Calculated properties

DFT (PBEsol) predicts that AlIrRuZr (#216) (remark: doubtful: the gap is so narrow that the bands may be crossed or inverted) has a calculated minimum direct energy gap of 0.159 eV.